First-principles data

| Crystal | Symmetry | Case | Theory | Result |
|---|---|---|---|---|
| CuPt-ordered Ga2PAs | R3m | - | PBEsol | lattice constant a 3.922 Å; lattice constant c 19.23 Å; density 4.773 g/cm³; mean distance to the nearest neighbour 2.379 Å; mean distance from P to its 4 nearest neighbours 2.378 Å |
| titanium(IV) sulfide (TiS₂) | - | two-dimensional crystal, double layer, interlayer rotation 180°, S at the Ti top site | PBE+D3(BJ) | lattice constant a 3.362 Å; mean distance to the nearest neighbour 2.412 Å; height between the outermost atoms 8.593 Å; spacing of the two layers' centres 5.724 Å |
| Ag₂AlGaO₄ | P-3m1 | - | PBE | lattice constant a 2.976 Å; lattice constant c 12.45 Å; density 6.548 g/cm³; mean distance to the nearest neighbour 2.017 Å; mean distance from Ag to its 2 nearest neighbours 2.121 Å |
| AlGaN₂ | Pmn2₁ | - | PBE | lattice constant a 3.172 Å; lattice constant b 5.495 Å; lattice constant c 5.136 Å; density 4.627 g/cm³; mean distance to the nearest neighbour 1.915 Å; mean distance from Ga to its 4 nearest neighbours 1.965 Å |
| tin(IV) sulfide (SnS₂) | - | two-dimensional crystal, bilayer, parallel stacking, S over Sn | PBE+D3(BJ) | lattice constant a 3.666 Å; mean distance to the nearest neighbour 2.583 Å; height between the outermost atoms 8.900 Å; spacing of the two layers' centres 5.938 Å |
| Ge2SbScSe5 | - | sheet | rev-vdW-DF2 | lattice constant a 3.965 Å; mean distance to the nearest neighbour 2.759 Å; height between the outermost atoms 13.14 Å |
| Bi₂Se₂Te | - | two-dimensional crystal, bilayer, parallel stacking, Se over Bi | PBE+D3(BJ) | lattice constant a 4.205 Å; mean distance to the nearest neighbour 2.941 Å; height between the outermost atoms 17.38 Å; spacing of the two layers' centres 10.08 Å |
| SeTeZn₂ | P3m1 | - | PBE | lattice constant a 4.201 Å; lattice constant c 6.900 Å; density 5.310 g/cm³; mean distance to the nearest neighbour 2.532 Å; mean distance from Se to its 4 nearest neighbours 2.527 Å |
| zinc thioaluminate (ZnAl₂S₄) | - | two-dimensional crystal | PBE+D3(BJ) | lattice constant a 3.627 Å; mean distance to the nearest neighbour 2.273 Å; height between the outermost atoms 9.032 Å |
| SnTe₂Zn | - | two-dimensional crystal, bilayer, parallel stacking, Te over Zn | r2SCAN+D3(BJ) | lattice constant a 4.274 Å; mean distance to the nearest neighbour 2.706 Å; height between the outermost atoms 13.49 Å; spacing of the two layers' centres 8.445 Å |
| HfSTe | - | two-dimensional crystal, bilayer, parallel stacking, S over Te | PBE+D3(BJ) | lattice constant a 3.666 Å; mean distance to the nearest neighbour 2.665 Å; height between the outermost atoms 10.51 Å; spacing of the two layers' centres 7.104 Å |
| indium monoselenide (InSe) | - | two-dimensional crystal, 2L, θ = 0°, Se-over-hollow registry | PBE+D3(BJ) | lattice constant a 4.026 Å; mean distance to the nearest neighbour 2.659 Å; height between the outermost atoms 13.70 Å; spacing of the two layers' centres 8.318 Å |
| hafnium diselenide (HfSe₂) | - | two-dimensional crystal, double layer, interlayer rotation 180°, Se at the Hf top site | PBE+D3(BJ) | lattice constant a 3.727 Å; mean distance to the nearest neighbour 2.673 Å; height between the outermost atoms 9.371 Å; spacing of the two layers' centres 6.198 Å |
| titanium diselenide (TiSe₂) | - | two-dimensional crystal, bilayer, 0° twist, Se over deeper-lying Se | PBE+D3(BJ) | lattice constant a 3.477 Å; mean distance to the nearest neighbour 2.543 Å; height between the outermost atoms 9.075 Å; spacing of the two layers' centres 5.938 Å |
| AgMn₆N₂Zn | P4/mmm | - | PBEsol | lattice constant a 3.765 Å; lattice constant c 7.701 Å; density 8.076 g/cm³; mean distance to the nearest neighbour 2.042 Å; mean distance from N to its 6 nearest neighbours 1.900 Å |
| Sb₂SeTe₂ | - | two-dimensional crystal | PBE+D3(BJ) | lattice constant a 4.160 Å; mean distance to the nearest neighbour 2.947 Å; height between the outermost atoms 7.286 Å |